Calculated properties

Within r2SCAN-D4//ωB97X-D3(BJ), gas-phase ligand exchange between Rh(CH2CHCH2)3 and GeH4 to form RhH(CH2CHCH2)2 and GeH3CH2CHCH2 (remark: not checked against measurements; part of the path wasn't followed, so the barrier may be higher) is found to have an activation enthalpy at 298 K (from separated reactants, singlet path) of 83.0 kJ/mol.

Within ωB97M-V//ωB97X-D3(BJ), Sc(N(CH3)2)3(g) + OH(g) → Sc(CH3NCH2)(N(CH3)2)2(g) + H2O(g) (remark: this method missed its lab check on activation energies; the saddle lies below the separated products) is found to have an activation enthalpy at 298 K (from separated reactants, doublet path) of -215.6 kJ/mol.

Within PW6B95-D3(BJ)//ωB97X-D3(BJ), the gas-phase abstraction Ru(cymene)(chd) + OH → Ru(cyclo[CH2CHCHCHCHCH])(cymene) + H2O (chd: 1,3-cyclohexadiene, cymene: p-cymene) (remark: the same calculation in ωB97M-V missed its lab check on activation energies) is found to have an activation enthalpy at 298 K (from separated reactants, doublet path) of -19.5 kJ/mol.

the gas-phase abstraction Ru(cod)(CO)3 + OH → Ru(cyclo[CH2CH2CHCHCH2CHCHCH])(CO)3 + H2O (cod: 1,5-cyclooctadiene) was studied in PBE0-D3(BJ)//ωB97X-D3(BJ) (remark: the same calculation in ωB97M-V missed its lab check on activation energies), where its activation enthalpy at 298 K (from separated reactants, doublet path) equals -28.4 kJ/mol.

the bimolecular gas-phase abstraction step O + Al(C2H5)3 → Al(C2H4)(C2H5)2 + OH was studied in PBE0-D3(BJ)//ωB97X-D3(BJ) (remark: the same calculation in ωB97M-V missed its lab check on activation energies; the saddle lies below the separated products), where its activation enthalpy at 298 K (from separated reactants, triplet path) equals -174.8 kJ/mol.

the gas-phase proton-transfer reaction Sn(CH3O)3Cl + CH3OH → Sn(CH3O)4 + HCl was studied in r2SCAN-D4//ωB97X-D3(BJ) (remark: the same calculation in ωB97M-V missed its lab check on activation energies; the saddle lies below the separated products), where its activation enthalpy at 298 K (from separated reactants, singlet path) equals 25.5 kJ/mol.

Within r2SCAN-D4//ωB97X-D3(BJ), gas-phase ligand exchange between TaH3(CH3O)2 and SiH4 to form TaH4(CH3O) and SiH3OCH3 (remark: not checked against measurements; the saddle lies below the separated products) is found to have an activation enthalpy at 298 K (from separated reactants, singlet path) of 48.4 kJ/mol.

the gas-phase proton-transfer reaction InH2Cl + H2 → InH3 + HCl was studied in PBE0-D3(BJ)//ωB97X-D3(BJ) (remark: the same calculation in ωB97M-V missed its lab check on activation energies; the saddle lies below the separated products), where its activation enthalpy at 298 K (from separated reactants, singlet path) equals 106.2 kJ/mol.

the gas-phase abstraction Ta(CH3)3Cl2 + GeH3 → Ta(CH3)3Cl + GeH3Cl was studied in r2SCAN-D4//ωB97X-D3(BJ) (remark: the same calculation in ωB97M-V missed its lab check on activation energies; a structure keeps a stray imaginary mode; strong spin-orbit coupling is left out), where its activation enthalpy at 298 K (from separated reactants, doublet path) equals 35.2 kJ/mol.

Within PW6B95-D3(BJ)//ωB97X-D3(BJ), the gas-phase proton-transfer reaction SiH2Cl2 + HBr → SiH2BrCl + HCl (remark: the same calculation in ωB97M-V missed its lab check on activation energies) is found to have an activation enthalpy at 298 K (from separated reactants, singlet path) of 135.5 kJ/mol.

Within ωB97M-V//ωB97X-D3(BJ), the gas-phase formation of SiHCl2SiHI2 and H2 from SiH2I2 and SiH2Cl2 by silylation (remark: not checked against measurements) is found to have an activation enthalpy at 298 K (from separated reactants, singlet path) of 267.2 kJ/mol.

Within ωB97M-V//ωB97X-D3(BJ), the gas-phase protolysis of the hafnium complex Hf(N(CH3)2)4 by CH3OH to give Hf(N(CH3)2)3(CH3O) + HN(CH3)2 (remark: this method missed its lab check on activation energies) is found to have an activation enthalpy at 298 K (from separated reactants, singlet path) of -42.3 kJ/mol.

gas-phase ligand exchange between WO(CH3)F3 and Al(CH3)3 to form WO(CH3)2F2 and Al(CH3)2F was studied in PBE0-D3(BJ)//ωB97X-D3(BJ) (ωB97X-V for some structures) (remark: not checked against measurements), where its activation enthalpy at 298 K (from separated reactants, singlet path) equals -50.0 kJ/mol.

Within PBE0-D3(BJ)//ωB97X-D3(BJ), the gas-phase ligand exchange via proton transfer Ga(CH3)3 + (CH3)3CNH2 → Ga((CH3)3CNH)(CH3)2 + CH4 (remark: the same calculation in ωB97M-V missed its lab check on activation energies) is found to have an activation enthalpy at 298 K (from separated reactants, singlet path) of 49.3 kJ/mol.

Within r2SCAN-D4//ωB97X-D3(BJ), the gas-phase protolysis Ti(N(CH3)2)2Cl2 + CH3OH → Ti(N(CH3)2)(CH3O)Cl2 + HN(CH3)2 (remark: the same calculation in ωB97M-V missed its lab check on activation energies) is found to have an activation enthalpy at 298 K (from separated reactants, singlet path) of -14.6 kJ/mol.

Within ωB97M-V//ωB97X-D3(BJ), the gas-phase protolysis RuOF4 + HI → RuOF3I + HF (remark: this method missed its lab check on activation energies; part of the path wasn't followed, so the barrier may be higher) is found to have an activation enthalpy at 298 K (from separated reactants, singlet path) of 48.4 kJ/mol.